Calculated properties

Task: estimate the GFN1-xTB (tight binding) result for ordered Si0.5Ge0.5 [Cm] (at 1.5 GPa).
Answer: V/N 22.7 Å³ per atom